Relaxed structures from a DFT study of interstitial Fe near the interface of Si4O5N2 on Si(001)

They can include metastable forms and reference structures, such as a clean host or a free molecule. Learned potentials proposed many of the starting structures, and made any amorphous part.

A periodic cell (FeH6N22O54Si154, charge -3, net moment 1 μB), relaxed in r2SCAN:
237
Lattice="11.5491 0 0 0 11.5491 0 -0.5436 -0.5228 28.8671" pbc="T T T"
Fe 1.492 5.886 0.12
O 10.929 7.213 0.158
O 0.407 11.375 0.284
O 3.303 11.361 0.316
Si 2.03 3.688 0.384
Si 10.321 11.433 0.52
Si 9.326 3.8 0.565
O 5.184 6.048 0.609
Si 4.938 11.277 0.643
Si 4.637 7.568 0.71
Si 5.107 3.297 0.8
Si 9.486 7.422 1.032
Si 1.848 11.457 1.135
Si 2.4 7.578 1.261
Si 9.555 1.782 1.838
O 5.743 8.133 1.764
Si 5.443 5.222 2.047
Si 9.577 9.579 1.963
Si 5.464 1.491 2.126
Si 1.817 2.008 2.133
Si 9.404 5.486 2.241
Si 1.77 5.574 2.275
Si 5.578 9.696 2.288
Si 1.819 9.507 2.374
Si 7.566 1.744 3.258
Si 11.377 1.897 3.399
Si 7.387 5.599 3.406
Si 7.647 9.677 3.405
Si 11.354 9.481 3.53
Si 3.65 1.778 3.587
Si 3.68 5.603 3.569
Si 11.356 5.599 3.557
Si 3.71 9.572 3.723
Si 7.507 7.62 4.71
Si 11.373 -0.065 4.782
Si 7.595 -0.037 4.827
Si 7.49 3.661 4.753
Si 3.725 3.7 4.935
Si 11.355 3.703 4.907
Si 3.728 7.542 4.915
Si 11.334 7.548 4.874
Si 3.649 -0.067 5.009
Si 1.687 -0.102 6.244
Si 5.654 -0.092 6.214
Si 9.488 -0.072 6.202
Si 1.756 3.699 6.241
Si 5.651 3.682 6.245
Si 9.396 3.705 6.197
Si 1.745 7.558 6.205
Si 5.662 7.594 6.215
Si 9.391 7.573 6.177
Si 1.718 9.497 7.545
Si 9.435 9.52 7.529
Si 1.733 1.794 7.61
Si 5.635 1.778 7.612
Si 9.444 1.807 7.598
Si 1.747 5.643 7.581
Si 5.648 5.646 7.559
Si 9.418 5.65 7.551
Si 5.631 9.523 7.564
Si 3.681 1.766 8.931
Si 11.357 5.646 8.934
Si 3.699 5.651 8.924
Si 3.658 9.515 8.884
Si 7.54 9.533 8.935
Si 11.36 9.509 8.912
Si 7.535 1.765 8.973
Si 11.37 1.794 8.963
Si 7.532 5.649 8.96
Si 3.661 -0.152 10.3
Si -0.177 -0.14 10.326
Si -0.168 3.711 10.304
Si 3.684 3.692 10.269
Si 7.519 3.698 10.289
Si -0.173 7.604 10.276
Si 3.662 7.608 10.264
Si 7.53 7.606 10.284
Si 7.523 -0.142 10.359
Si 1.774 3.671 11.642
Si 5.594 3.701 11.635
Si 9.438 3.658 11.623
Si 1.75 7.574 11.648
Si 9.463 7.626 11.626
Si 5.585 7.675 11.611
Si 1.762 -0.154 11.695
Si 5.559 -0.148 11.682
Si 9.461 -0.138 11.703
Si 9.481 5.633 12.841
Si 5.537 5.71 12.852
Si 5.554 1.775 13.025
Si 1.753 5.606 12.961
Si 1.748 1.77 13.07
Si 9.441 1.777 13.071
Si 1.802 9.471 13.072
Si 5.609 9.532 13.121
Si 9.444 9.504 13.087
Si 7.514 5.785 14.052
Si -0.213 5.456 14.255
Si 3.69 5.691 14.318
Si 7.472 1.74 14.393
Si -0.15 9.424 14.401
Si -0.187 1.726 14.455
Si 3.674 1.827 14.452
Si 3.699 9.465 14.533
Si 7.55 9.626 14.53
Si 7.315 3.873 15.299
Si -0.133 7.376 15.538
Si 7.513 7.551 15.604
Si -0.201 -0.233 15.804
Si 3.728 -0.096 15.819
Si -0.263 3.635 15.84
Si 3.606 3.821 15.755
Si 3.717 7.487 15.886
Si 7.619 -0.019 16.051
Si 9.065 3.868 16.744
Si 5.614 4.458 16.806
Si 9.476 7.1 16.771
Si 5.764 6.798 16.949
Si 1.672 6.884 16.927
Si 1.732 0.179 17.02
H 1.703 1.675 17.081
Si 1.694 4.398 17.054
Si 5.58 -0.049 17.298
N 9.276 5.438 17.418
Si 9.668 -0.045 17.458
O 8.306 2.776 17.801
O 1.354 7.857 18.24
O 5.37 10.115 18.233
N 5.646 1.342 18.425
O 6.028 3.956 18.363
N 9.768 7.638 18.429
O 10.239 1.109 18.524
O 6.267 6.979 18.521
O 9.465 10.246 18.483
Si 6.893 2.604 18.598
O 1.972 3.726 18.551
Si 9.695 6.008 18.943
Si 1.833 -0.057 19.349
Si 9.379 8.94 19.426
O 11.124 5.44 19.465
N 3.549 -0.108 19.619
O 3.406 8.668 19.585
Si 4.423 9.938 19.56
Si 1.795 8.376 19.691
Si 4.532 1.316 19.772
Si 7.13 7.055 19.885
Si 10.861 1.324 20.015
N 1.038 1.491 19.952
Si 1.915 3.041 20.016
N 7.793 8.657 20.026
O 7.385 2.315 20.109
N 8.478 5.916 20.127
N 1.177 9.993 20.07
N 3.479 2.523 20.559
O 1.35 7.1 20.69
O 7.551 -0.312 20.812
O 10.114 2.512 20.841
Si 0.441 5.697 20.816
O 10.356 9.038 20.78
O 5.402 9.697 20.83
O 10.602 0.011 20.922
H 6.149 6.825 20.947
O 1.318 4.29 20.978
Si 7.008 9.734 21.076
Si 7.027 1.175 21.222
Si -0.114 10.204 21.189
N 5.351 1.135 21.33
Si 9.009 5.639 21.727
N 10.742 5.866 22.026
H 2.863 0.531 22.071
Si 3.866 1.598 22.051
Si 9.239 2.654 22.22
O 8.629 4.148 22.233
O 7.97 1.653 22.445
O 8.103 6.69 22.564
O 7.322 9.268 22.613
O 0.519 10.377 22.685
Si 7.24 7.814 23.33
O 5.652 7.428 23.375
O 10.202 2.353 23.466
O 3.974 2.014 23.622
Si 10.953 6.167 23.709
H 1.069 4.58 23.806
O 10.812 7.752 24.052
Si 1.019 10.883 24.172
O 2.542 -0.104 24.343
H 7.093 4.367 24.327
N 0.842 5.439 24.294
O 3.247 8.09 24.332
O 9.648 5.539 24.453
O 0.093 0.56 24.66
Si 4.724 7.511 24.702
Si 3.617 1.002 24.89
Si 10.483 1.659 24.898
N 7.847 7.745 24.93
N 7.115 4.952 25.15
N 0.889 9.471 25.126
Si 8.388 6.078 25.322
Si 10.92 8.736 25.348
O 4.948 0.235 25.397
O 4.617 6.024 25.372
Si 2.21 8.488 25.538
O 9.806 9.892 25.465
O 9.218 0.894 25.561
O 10.899 2.888 25.834
N 5.39 8.614 25.837
Si 1.371 5.511 25.937
N 7.286 10.542 26.041
O 3.068 1.922 26.084
Si 7.07 8.822 26.056
Si 5.747 5.132 26.165
O 1.811 7.046 26.166
O 2.509 4.426 26.279
Si 8.913 11.011 26.261
O 2.965 9.364 26.649
Si 5.937 -0.092 26.669
O 10.91 7.847 26.694
N 5.12 3.659 26.766
N 8.891 6.121 26.94
Si 3.425 3.259 26.968
N 0.066 5.17 27.06
Si 4.455 9.089 27.195
O 6.479 1.296 27.308
Si -0.359 3.466 27.327
O 6.322 6.025 27.402
Si 10.481 6.457 27.423
O 7.487 8.356 27.558
O 9.235 11.036 27.844
O 0.736 2.428 27.902
N 5.097 10.531 27.885
Si 6.066 2.752 27.959
Si 7.655 6.769 27.967
O 9.883 3.433 28.249
O 4.351 7.849 28.199
O 7.426 3.44 28.505
N 3.15 2.985 28.646
H 1.262 6.956 28.599

A periodic cell (FeH6N22O54Si154, charge -2), relaxed in r2SCAN:
237
Lattice="11.5491 0 0 0 11.5491 0 -0.5436 -0.5228 28.8671" pbc="T T T"
Fe 1.403 5.953 0.158
O 10.952 7.174 0.164
O 0.403 11.379 0.297
O 3.302 11.361 0.324
Si 2.043 3.745 0.395
Si 10.317 11.432 0.518
Si 9.325 3.797 0.564
O 5.221 6.045 0.607
Si 4.937 11.275 0.641
Si 4.641 7.553 0.703
Si 5.109 3.296 0.801
Si 9.499 7.411 1.031
Si 1.848 11.456 1.142
Si 2.41 7.561 1.267
Si 9.557 1.783 1.844
O 5.727 8.128 1.778
Si 5.442 5.222 2.047
Si 9.585 9.57 1.959
Si 5.461 1.491 2.13
Si 1.819 2.02 2.123
Si 9.4 5.481 2.246
Si 1.723 5.554 2.273
Si 5.571 9.693 2.287
Si 1.825 9.495 2.375
Si 7.564 1.741 3.264
Si 11.383 1.903 3.4
Si 7.382 5.597 3.408
Si 7.646 9.672 3.398
Si 3.657 5.625 3.537
Si 11.358 9.485 3.531
Si 3.644 1.785 3.585
Si 11.337 5.6 3.578
Si 3.707 9.582 3.728
Si 7.505 7.619 4.705
Si 11.371 -0.061 4.779
Si 7.593 -0.043 4.825
Si 7.492 3.659 4.751
Si 3.719 3.719 4.918
Si 11.352 3.7 4.917
Si 3.719 7.548 4.907
Si 11.327 7.556 4.88
Si 3.644 -0.057 5.01
Si 1.683 -0.095 6.243
Si 5.651 -0.089 6.211
Si 9.486 -0.07 6.2
Si 1.759 3.703 6.239
Si 5.643 3.683 6.235
Si 9.393 3.701 6.203
Si 1.742 7.564 6.205
Si 5.656 7.594 6.207
Si 9.385 7.58 6.18
Si 1.712 9.503 7.542
Si 9.428 9.524 7.533
Si 1.733 1.799 7.61
Si 5.633 1.781 7.608
Si 9.44 1.806 7.604
Si 1.746 5.648 7.581
Si 5.651 5.648 7.555
Si 9.415 5.653 7.552
Si 5.628 9.523 7.559
Si 3.682 1.768 8.928
Si 11.356 5.649 8.929
Si 3.7 5.652 8.918
Si 3.654 9.518 8.875
Si 7.532 9.537 8.934
Si 11.356 9.513 8.909
Si 7.529 1.768 8.974
Si 11.37 1.797 8.962
Si 7.53 5.651 8.959
Si 3.661 -0.151 10.294
Si -0.177 -0.139 10.323
Si -0.171 3.714 10.301
Si 3.685 3.695 10.265
Si 7.518 3.702 10.289
Si -0.175 7.607 10.271
Si 3.662 7.613 10.256
Si 7.528 7.609 10.281
Si 7.518 -0.138 10.359
Si 1.773 3.674 11.641
Si 5.594 3.704 11.637
Si 9.438 3.661 11.622
Si 1.748 7.575 11.649
Si 9.461 7.626 11.625
Si 5.582 7.678 11.612
Si 1.762 -0.155 11.693
Si 5.556 -0.143 11.683
Si 9.459 -0.136 11.699
Si 9.48 5.634 12.842
Si 5.535 5.714 12.853
Si 5.555 1.778 13.026
Si 1.754 5.606 12.964
Si 1.747 1.77 13.065
Si 9.442 1.779 13.066
Si 1.802 9.473 13.075
Si 5.609 9.535 13.12
Si 9.447 9.506 13.08
Si 7.514 5.788 14.049
Si -0.215 5.453 14.253
Si 3.69 5.691 14.317
Si -0.186 1.722 14.447
Si 7.475 1.74 14.388
Si 3.671 1.827 14.448
Si -0.152 9.423 14.396
Si 3.703 9.466 14.532
Si 7.553 9.63 14.521
Si 7.321 3.873 15.293
Si -0.13 7.374 15.535
Si 7.522 7.557 15.602
Si -0.194 -0.236 15.802
Si 3.727 -0.094 15.819
Si -0.265 3.627 15.838
Si 3.604 3.822 15.753
Si 3.723 7.487 15.886
Si 7.616 -0.013 16.052
Si 9.064 3.866 16.747
Si 5.615 4.457 16.802
Si 9.481 7.093 16.778
Si 1.675 6.887 16.933
Si 1.735 0.176 17.023
Si 5.771 6.803 16.953
H 1.712 1.673 17.064
Si 1.695 4.389 17.063
Si 5.576 -0.047 17.302
N 9.281 5.435 17.418
Si 9.67 -0.051 17.46
O 8.303 2.768 17.79
O 1.355 7.853 18.24
O 5.367 10.111 18.223
N 5.642 1.344 18.421
O 6.032 3.957 18.354
N 9.772 7.634 18.427
O 10.243 1.106 18.514
O 6.273 6.972 18.519
O 9.462 10.236 18.47
Si 6.892 2.602 18.597
O 1.976 3.719 18.552
Si 9.699 6.006 18.949
Si 1.835 -0.06 19.354
Si 9.38 8.937 19.427
O 11.131 5.44 19.463
N 3.551 -0.11 19.612
O 3.408 8.665 19.574
Si 4.424 9.935 19.557
Si 1.798 8.374 19.695
Si 4.53 1.315 19.777
N 1.038 1.487 19.947
Si 7.133 7.051 19.89
Si 10.861 1.321 20.012
Si 1.917 3.037 20.022
N 7.794 8.655 20.022
O 7.385 2.312 20.105
N 8.482 5.913 20.128
N 1.179 9.99 20.069
N 3.479 2.52 20.562
O 1.354 7.098 20.688
O 7.552 -0.314 20.804
O 10.112 2.51 20.83
Si 0.443 5.696 20.82
O 10.358 9.035 20.775
O 5.404 9.694 20.823
O 10.601 0.006 20.911
H 6.145 6.821 20.945
O 1.319 4.287 20.977
Si 7.01 9.732 21.076
Si 7.03 1.172 21.222
Si -0.112 10.202 21.19
N 5.353 1.134 21.328
Si 9.012 5.639 21.733
N 10.746 5.867 22.028
H 2.869 0.525 22.071
Si 3.87 1.595 22.058
Si 9.242 2.652 22.216
O 8.632 4.145 22.229
O 7.974 1.651 22.44
O 8.101 6.693 22.56
O 7.323 9.268 22.611
O 0.521 10.377 22.684
Si 7.239 7.814 23.332
O 5.652 7.431 23.376
O 10.21 2.346 23.455
O 3.976 2.011 23.627
Si 10.957 6.165 23.715
H 1.069 4.576 23.825
O 10.812 7.749 24.06
Si 1.024 10.879 24.174
O 2.545 -0.105 24.346
H 7.097 4.356 24.335
N 0.841 5.438 24.308
O 3.248 8.088 24.338
O 9.645 5.535 24.447
O 0.094 0.555 24.661
Si 4.726 7.51 24.705
Si 3.619 0.999 24.898
Si 10.482 1.651 24.888
N 7.848 7.744 24.931
N 0.892 9.468 25.128
N 7.117 4.95 25.151
Si 8.388 6.076 25.32
O 4.953 0.231 25.399
O 4.62 6.024 25.377
Si 10.922 8.737 25.353
Si 2.212 8.485 25.545
O 9.807 9.892 25.468
O 9.215 0.891 25.552
O 10.895 2.88 25.826
N 5.392 8.613 25.841
Si 1.38 5.509 25.95
N 7.288 10.54 26.045
O 3.074 1.912 26.099
Si 7.072 8.82 26.06
Si 5.75 5.131 26.168
O 1.812 7.046 26.178
O 2.515 4.414 26.261
Si 8.913 11.01 26.259
Si 5.94 -0.092 26.672
O 10.91 7.853 26.704
O 2.966 9.362 26.656
N 5.123 3.658 26.77
N 8.898 6.12 26.937
Si 3.427 3.26 26.97
N 0.07 5.167 27.072
Si 4.457 9.088 27.198
O 6.484 1.294 27.313
Si -0.377 3.471 27.31
O 6.331 6.025 27.403
Si 10.486 6.457 27.417
O 7.493 8.355 27.563
O 9.237 -0.505 27.844
O 0.746 2.491 27.918
N 5.099 10.531 27.89
Si 6.065 2.749 27.959
Si 7.664 6.767 27.966
O 9.875 3.424 28.243
O 4.361 7.852 28.207
O 7.42 3.439 28.519
H 1.243 6.951 28.6
N 3.153 3.002 28.655

A periodic cell (FeH6N22O54Si154, charge -2), relaxed in r2SCAN:
237
Lattice="11.5491 0 0 0 11.5491 0 -0.5436 -0.5228 28.8671" pbc="T T T"
O 10.954 7.287 0.118
O 0.402 11.335 0.317
O 3.299 11.376 0.3
Si 10.305 11.384 0.514
Si 9.243 3.828 0.562
O 6.655 6.629 0.558
Si 4.986 7.262 0.625
Si 4.936 11.323 0.625
Si 2.21 3.57 0.678
Si 5.231 3.508 0.774
Si 2.396 7.314 0.958
Si 9.514 7.425 0.961
Si 1.86 11.293 1.13
Fe 3.9 5.465 1.225
Si 6.066 5.416 1.724
Si 9.548 1.778 1.801
O 5.355 8.161 1.939
Si 9.598 9.537 1.967
Si 5.49 1.62 2.058
Si 1.68 5.46 2.069
Si 1.87 1.798 2.219
Si 9.397 5.516 2.245
Si 1.934 9.268 2.265
Si 5.511 9.734 2.3
Si 7.573 1.741 3.239
Si 11.371 1.853 3.383
Si 3.695 5.619 3.421
Si 7.635 9.65 3.363
Si 11.386 5.515 3.48
Si 7.48 5.623 3.54
Si 11.444 9.412 3.454
Si 3.73 1.792 3.609
Si 3.688 9.615 3.755
Si 11.409 11.42 4.737
Si 7.595 -0.062 4.79
Si 7.524 3.632 4.762
Si 3.723 7.529 4.839
Si 11.389 7.496 4.816
Si 7.539 7.656 4.753
Si 11.395 3.661 4.886
Si 3.737 3.771 4.869
Si 3.657 -0.038 5.035
Si 1.687 -0.083 6.244
Si 9.507 -0.111 6.156
Si 1.789 3.7 6.223
Si 5.651 3.677 6.215
Si 9.435 3.683 6.186
Si 1.775 7.548 6.178
Si 5.649 7.575 6.183
Si 9.448 7.565 6.158
Si 5.675 11.432 6.209
Si 5.664 5.637 7.545
Si 9.443 5.638 7.536
Si 1.733 9.494 7.522
Si 9.475 9.502 7.519
Si 1.74 1.804 7.61
Si 5.641 1.77 7.591
Si 9.476 1.773 7.573
Si 1.762 5.642 7.569
Si 5.632 9.494 7.55
Si 3.695 1.756 8.921
Si 7.552 1.755 8.943
Si 3.713 5.643 8.911
Si 7.55 5.639 8.943
Si 11.373 5.645 8.924
Si -0.163 9.512 8.908
Si 3.663 9.51 8.873
Si 7.556 9.505 8.908
Si -0.165 1.789 8.962
Si 3.669 -0.159 10.293
Si 7.536 -0.154 10.332
Si -0.155 -0.145 10.327
Si -0.164 3.708 10.296
Si 3.697 3.685 10.259
Si 7.536 3.687 10.271
Si -0.159 7.604 10.271
Si 3.67 7.606 10.254
Si 7.545 7.593 10.278
Si 1.782 3.666 11.64
Si 5.609 3.692 11.629
Si 9.447 3.655 11.622
Si 9.475 7.62 11.63
Si 5.593 7.669 11.609
Si 1.776 -0.157 11.702
Si 5.573 -0.151 11.671
Si 9.469 -0.145 11.692
Si 1.757 7.572 11.658
Si 9.488 5.626 12.846
Si 5.545 5.703 12.85
Si 5.567 1.766 13.026
Si 1.76 5.597 12.965
Si 1.754 1.767 13.074
Si 9.448 1.771 13.066
Si 1.807 9.472 13.089
Si 5.62 9.531 13.118
Si 9.455 9.505 13.085
Si 7.522 5.782 14.05
Si -0.209 5.449 14.26
Si 3.698 5.681 14.314
Si 7.482 1.731 14.394
Si -0.149 9.429 14.416
Si -0.181 1.72 14.456
Si 3.68 1.82 14.455
Si 3.715 9.467 14.537
Si 7.558 9.634 14.527
Si 7.324 3.866 15.296
Si -0.128 7.37 15.546
Si 7.526 7.556 15.599
Si -0.191 -0.226 15.83
Si 3.732 -0.097 15.837
Si 3.609 3.818 15.76
Si -0.267 3.623 15.851
Si 3.73 7.48 15.881
Si 7.613 -0.009 16.078
Si 9.056 3.862 16.762
Si 5.619 4.455 16.81
Si 9.478 7.089 16.788
Si 1.683 6.885 16.944
Si 1.742 0.177 17.049
Si 5.774 6.807 16.953
H 1.731 1.675 17.074
Si 1.699 4.377 17.084
Si 5.569 -0.041 17.34
N 9.266 5.433 17.423
Si 9.668 -0.034 17.497
O 8.289 2.769 17.804
O 1.374 7.855 18.246
O 5.351 10.115 18.25
O 6.027 3.961 18.362
N 9.753 7.633 18.433
N 5.631 1.349 18.459
O 6.264 6.992 18.515
O 9.464 10.234 18.48
O 10.218 1.12 18.566
Si 6.885 2.606 18.627
O 1.976 3.707 18.571
Si 9.67 6.004 18.961
Si 1.827 -0.059 19.386
Si 9.367 8.935 19.439
O 11.105 5.434 19.461
N 3.544 -0.107 19.648
O 3.403 8.667 19.612
Si 4.419 9.939 19.596
Si 1.791 8.372 19.714
Si 4.52 1.322 19.823
Si 7.108 7.068 19.901
N 1.023 1.484 19.976
N 7.779 8.668 20.033
Si 10.845 1.319 20.07
O 7.383 2.325 20.133
Si 1.901 3.036 20.052
N 8.445 5.916 20.129
N 1.165 9.986 20.079
N 3.459 2.52 20.604
O 1.325 7.094 20.69
O 7.543 -0.295 20.819
Si 0.403 5.696 20.829
O 10.351 9.02 20.778
O 10.584 -0.013 20.936
O 10.127 2.496 20.935
H 6.106 6.838 20.94
O 5.407 9.708 20.855
O 1.29 4.291 20.986
Si 7.016 9.746 21.109
Si -0.124 10.184 21.209
Si 7.028 1.187 21.257
N 5.348 1.159 21.373
Si 8.965 5.655 21.745
N 10.696 5.865 22.019
H 2.885 0.501 22.107
Si 3.855 1.598 22.11
O 8.587 4.159 22.241
Si 9.226 2.678 22.301
O 7.969 1.655 22.481
O 8.064 6.726 22.553
O 7.363 9.297 22.636
O 0.515 10.358 22.693
O 5.621 7.54 23.346
Si 7.226 7.844 23.37
O 10.129 2.45 23.608
O 3.913 2.023 23.68
H 1.148 4.709 23.707
Si 10.902 6.19 23.707
O 10.765 7.791 23.973
H 7.192 4.326 24.153
Si 0.96 10.872 24.2
N 0.803 5.481 24.262
O 3.177 8.13 24.329
O 2.463 -0.079 24.391
O 9.613 5.582 24.485
O -0.006 0.536 24.635
Si 4.656 7.523 24.654
Si 3.554 1 24.949
Si 10.414 1.633 24.981
N 7.093 4.891 24.981
N 7.794 7.715 24.977
O 4.536 5.961 25.138
N 0.828 9.467 25.157
Si 10.847 8.726 25.307
O 4.883 0.196 25.396
Si 8.313 6.037 25.373
O 9.748 9.897 25.405
O 9.122 0.866 25.586
Si 2.154 8.486 25.563
Si 5.686 5.082 25.922
Si 1.285 5.525 25.921
N 5.306 8.557 25.86
O 10.918 2.714 26.046
Si 6.988 8.722 26.146
N 7.23 10.454 26.084
O 3.019 1.898 26.183
O 2.43 4.425 26.221
O 1.762 7.044 26.181
Si 8.849 10.957 26.257
N 5.075 3.643 26.64
O 10.777 7.806 26.616
Si 5.888 -0.147 26.655
O 2.906 9.32 26.711
Si 3.382 3.323 26.93
N -0.037 5.204 26.974
N 8.764 6.042 27.008
O 6.252 6.057 27.058
O 6.431 1.258 27.247
Si 4.404 9.035 27.236
Si -0.399 3.577 27.393
Si 10.372 6.432 27.402
O 7.313 8.251 27.667
Si 6.058 2.748 27.827
O 9.239 10.964 27.833
N 5.055 10.505 27.885
Si 7.433 6.623 28.095
O 0.77 2.807 28.185
O 7.484 3.372 28.307
O 4.34 7.847 28.302
O 9.941 3.591 28.431
H 1.326 7.16 28.502
N 3.189 3.225 28.669

A periodic cell (FeH6N22O54Si154, charge -2), relaxed in r2SCAN:
237
Lattice="11.5491 0 0 0 11.5491 0 -0.5436 -0.5228 28.8671" pbc="T T T"
O 10.908 7.288 0.15
O 0.402 11.318 0.291
O 3.303 11.316 0.299
Si 10.311 11.406 0.512
Si 9.298 3.836 0.568
O 5.296 6.033 0.596
Si 4.605 7.527 0.638
Si 4.943 11.256 0.627
Si 2.203 3.504 0.685
Si 5.218 3.298 0.821
Si 2.305 7.451 0.904
Si 9.473 7.442 1.01
Fe 3.413 5.285 1.133
Si 1.852 11.285 1.125
Si 9.556 1.784 1.806
O 5.563 8.087 1.827
Si 9.56 9.57 1.971
Si 5.464 1.467 2.124
Si 5.564 5.174 2.076
Si 1.827 1.775 2.231
Si 9.343 5.512 2.232
Si 1.579 5.584 2.167
Si 1.859 9.308 2.316
Si 5.535 9.671 2.289
Si 7.57 1.735 3.25
Si 11.347 1.847 3.405
Si 7.62 9.655 3.393
Si 3.623 5.556 3.47
Si 7.396 5.63 3.467
Si 11.293 5.562 3.531
Si 11.379 9.426 3.49
Si 3.684 1.731 3.628
Si 3.682 9.555 3.727
Si 7.479 3.649 4.748
Si 7.498 7.633 4.744
Si 7.579 -0.057 4.816
Si 3.701 7.493 4.85
Si 11.372 11.425 4.771
Si 3.684 3.706 4.896
Si 11.357 3.667 4.894
Si 11.328 7.523 4.867
Si 3.636 11.443 5.039
Si 1.743 3.678 6.24
Si 5.618 3.672 6.217
Si 9.389 3.685 6.185
Si 1.746 7.532 6.185
Si 5.621 7.561 6.194
Si 9.39 7.555 6.187
Si 5.65 11.422 6.22
Si 9.479 11.432 6.186
Si 1.667 11.427 6.253
Si 9.409 5.627 7.55
Si 1.707 9.469 7.537
Si 9.427 9.495 7.537
Si 1.713 1.777 7.612
Si 5.612 1.764 7.591
Si 9.44 1.778 7.575
Si 1.734 5.625 7.573
Si 5.634 5.625 7.553
Si 5.606 9.486 7.561
Si 3.668 1.749 8.924
Si 7.521 1.749 8.948
Si 3.685 5.633 8.919
Si 11.348 5.63 8.928
Si 3.64 9.497 8.885
Si 7.522 9.501 8.929
Si 11.353 9.491 8.911
Si 11.354 1.775 8.96
Si 7.52 5.629 8.954
Si -0.186 -0.158 10.324
Si 3.646 -0.166 10.298
Si 7.504 -0.16 10.342
Si -0.18 3.694 10.3
Si 3.673 3.675 10.264
Si 7.51 3.676 10.279
Si -0.185 7.587 10.277
Si 3.651 7.593 10.265
Si 7.52 7.583 10.286
Si 9.427 3.643 11.62
Si 1.763 3.658 11.641
Si 5.587 3.684 11.631
Si 9.453 7.61 11.63
Si 5.575 7.661 11.614
Si 1.751 -0.166 11.697
Si 5.549 -0.157 11.676
Si 9.444 -0.154 11.692
Si 1.738 7.562 11.656
Si 9.471 5.617 12.843
Si 5.529 5.694 12.851
Si 5.545 1.762 13.024
Si 1.746 5.591 12.963
Si 1.738 1.759 13.07
Si 9.432 1.762 13.064
Si 1.792 9.465 13.079
Si 5.602 9.526 13.12
Si 9.434 9.495 13.083
Si 7.506 5.774 14.052
Si -0.222 5.443 14.255
Si 3.684 5.677 14.317
Si 7.466 1.73 14.39
Si -0.162 9.422 14.404
Si -0.195 1.715 14.452
Si 3.665 1.82 14.452
Si 3.696 9.462 14.537
Si 7.542 9.626 14.529
Si 7.313 3.861 15.3
Si -0.137 7.367 15.534
Si 7.512 7.548 15.599
Si -0.199 -0.235 15.817
Si 3.726 -0.097 15.827
Si -0.271 3.622 15.843
Si 3.6 3.813 15.76
Si 3.718 7.478 15.883
Si 7.613 -0.015 16.063
Si 9.059 3.862 16.752
Si 5.611 4.45 16.812
Si 9.474 7.093 16.772
Si 1.67 6.88 16.93
Si 1.735 0.179 17.032
Si 5.765 6.796 16.951
H 1.705 1.675 17.074
Si 1.69 4.384 17.067
Si 5.576 -0.04 17.315
N 9.272 5.435 17.416
Si 9.671 -0.034 17.481
O 8.301 2.772 17.806
O 1.36 7.856 18.235
O 5.362 10.117 18.232
N 5.648 1.343 18.449
O 6.028 3.956 18.367
N 9.767 7.636 18.423
O 6.267 6.982 18.517
O 9.473 10.245 18.483
O 10.232 1.119 18.552
Si 6.894 2.606 18.618
O 1.974 3.716 18.56
Si 9.693 6.008 18.943
Si 1.837 -0.054 19.363
Si 9.383 8.938 19.427
O 11.124 5.438 19.459
N 3.553 -0.103 19.636
O 3.409 8.669 19.584
Si 4.423 9.941 19.566
Si 1.798 8.377 19.69
Si 4.536 1.32 19.803
Si 7.129 7.061 19.885
Si 10.862 1.323 20.047
N 1.04 1.488 19.967
Si 1.916 3.04 20.032
N 7.794 8.665 20.021
O 7.393 2.329 20.128
N 8.476 5.92 20.123
N 1.178 9.991 20.066
N 3.478 2.527 20.582
O 1.351 7.1 20.682
O 7.552 -0.296 20.813
Si 0.438 5.701 20.812
O 10.363 9.027 20.776
O 5.407 9.705 20.831
O 10.6 -0.002 20.932
O 10.143 2.503 20.909
H 6.143 6.833 20.942
O 1.317 4.295 20.982
Si 7.013 9.747 21.074
Si 7.041 1.189 21.246
Si -0.109 10.194 21.19
N 5.361 1.158 21.362
Si 9.007 5.647 21.726
N 10.74 5.875 22.018
H 2.887 0.53 22.099
Si 3.87 1.615 22.083
O 8.619 4.159 22.232
Si 9.25 2.675 22.275
O 7.994 1.653 22.469
O 8.1 6.703 22.552
O 7.329 9.283 22.609
O 0.538 10.368 22.68
Si 7.238 7.826 23.317
O 5.648 7.445 23.356
O 10.174 2.455 23.574
O 3.942 2.051 23.655
H 1.208 4.702 23.727
Si 10.959 6.178 23.702
O 10.806 7.765 24.05
Si 1.011 10.892 24.168
H 7.099 4.391 24.301
N 0.858 5.474 24.28
O 3.238 8.108 24.325
O 2.521 -0.07 24.37
O 9.653 5.548 24.444
O 0.064 0.564 24.624
Si 4.718 7.527 24.68
Si 3.595 1.029 24.918
N 7.847 7.755 24.915
Si 10.493 1.676 24.953
N 7.122 4.963 25.132
N 0.888 9.487 25.131
O 4.614 6.037 25.349
Si 8.395 6.092 25.312
Si 10.914 8.756 25.339
O 4.929 0.248 25.392
O 9.803 9.921 25.432
Si 2.208 8.501 25.541
O 9.216 0.921 25.601
N 5.389 8.631 25.811
Si 1.348 5.542 25.939
O 11.009 2.786 25.99
Si 7.071 8.834 26.033
N 7.285 10.552 26.014
Si 5.751 5.15 26.137
O 3.062 1.927 26.153
O 1.821 7.066 26.184
O 2.483 4.444 26.286
Si 8.91 11.017 26.251
Si 5.94 -0.085 26.642
O 10.892 7.898 26.699
O 2.971 9.364 26.659
N 5.116 3.682 26.754
N 8.883 6.152 26.931
Si 3.424 3.311 26.966
N 0.021 5.245 26.997
O 6.507 1.305 27.243
Si 4.471 9.101 27.176
Si -0.371 3.607 27.373
O 6.316 6.043 27.376
Si 10.473 6.498 27.422
O 7.473 8.381 27.544
O 9.233 11.009 27.838
Si 6.09 2.746 27.908
Si 7.643 6.792 27.945
N 5.105 10.547 27.872
O 0.736 2.796 28.206
O 4.432 7.87 28.199
O 9.909 3.62 28.339
O 7.461 3.434 28.422
H 1.189 7.37 28.486
N 3.213 3.081 28.691
